DFT results

r2SCAN+rVV10 with HSE06 band edges gives the cubic ZrRh3(110)/chalcopyrite MgGeP2(110) interface (remark: this method failed a lab check: a barrier's change between two metals on one substrate) a ΦBn of 1.15 eV and a ΦBp of 0.94 eV.
r2SCAN+rVV10 with HSE06 band edges gives the cubic Ir(110)/trigonal BaSb2O6(10-11) interface (remark: this method failed a lab check: a barrier's change between two metals on one substrate) a ΦBn of 1.05 eV and a ΦBp of 3.81 eV.
r2SCAN+rVV10 with HSE06 band edges predicts that the hexagonal Cd(0001)/orthorhombic Sr2PdO3(001) interface (remark: this method failed a lab check: a barrier's change between two metals on one substrate) has a ΦBn of 0.49 eV and a ΦBp of 1.54 eV.
r2SCAN+rVV10 with HSE06 band edges gives the α-Pt2Si(101)/monoclinic ZrSe3(001) interface (remark: this method failed a lab check: a barrier's change between two metals on one substrate) a ΦBn of 0.31 eV and a ΦBp of 0.64 eV.
r2SCAN with HSE06 band edges predicts that Pb on CdTe(001) (remark: this method failed a lab check: a barrier's change between two contacts on one III–V crystal; this method failed a lab check: a barrier's change between two nitrides or other such compounds on Si or Ge) has a ΦBn of 0.28 eV and a ΦBp of 0.96 eV. Experiment gives Pb on CdTe a Schottky barrier for electrons of 0.68 eV (300 K, n-type; average where reported values spread).
r2SCAN+rVV10 with HSE06 band edges gives Sb(0001) in contact with TiO2(001) (brookite type) a ΦBn of 0.90 eV.
r2SCAN+rVV10 with HSE06 band edges gives the α-Pa(110)/tetragonal MgF2(101) interface (remark: this method failed a lab check: a barrier's change between two metals on one substrate) a ΦBn of 2.38 eV and a ΦBp of 7.25 eV.
r2SCAN+rVV10 with HSE06 band edges predicts that Pnnm NiSb2(101) on Fm-3m NaF(100) (remark: this method failed a lab check: a barrier's change between two metals on one substrate) has a ΦBn of 4.67 eV and a ΦBp of 4.17 eV.
r2SCAN+rVV10 with HSE06 band edges predicts that the fcc Pd(100)/monoclinic Lu2SiO5(11-1) interface (remark: this method failed a lab check: a barrier's change between two metals on one substrate) has a ΦBn of 3.33 eV and a ΦBp of 3.19 eV.
r2SCAN+rVV10 with HSE06 band edges predicts that the cubic NbO(110)/cubic Lu2O3(110) interface (remark: this method failed a lab check: a barrier's change between two metals on one substrate) has a ΦBn of 1.34 eV and a ΦBp of 4.37 eV.
r2SCAN with HSE06 band edges gives CoSi2 on Si(001), with segregated Pt (remark: this method failed its lab check) a ΦBn of 0.60 eV and a ΦBp of 0.52 eV.
r2SCAN+rVV10 with HSE06 band edges predicts that the cubic FeCo(110)/β-YSF(0001) interface (remark: this method failed a lab check: a barrier's change between two metals on one substrate) has a ΦBn of 1.31 eV and a ΦBp of 2.22 eV.
r2SCAN+rVV10 with HSE06 band edges predicts that the fcc Al(110)/monoclinic InGa3N4(010) [wurtzite (11-20)] interface (remark: this method failed a lab check: a barrier's change between two metals on one substrate) has a ΦBn of 0.18 eV and a ΦBp of 2.00 eV.
r2SCAN with HSE06 band edges predicts that the 4H-SiC(000-1)/YZn12 interface (remark: this method failed its lab check) has a ΦBn of 2.52 eV and a ΦBp of 0.61 eV.
r2SCAN with HSE06 band edges gives the InP(001)/NiSi2 interface (remark: this method failed a lab check: a barrier's change between two contacts on one III–V crystal; this method failed a lab check: a barrier's change between two nitrides or other such compounds on Si or Ge) a ΦBn of 0.43 eV and a ΦBp of 0.91 eV.
r2SCAN with HSE06 band edges predicts that the Si(110)/α-FeSi2 interface, with Sc segregated at the interface (remark: this method failed its lab check) has a ΦBn of 0.19 eV and a ΦBp of 0.93 eV.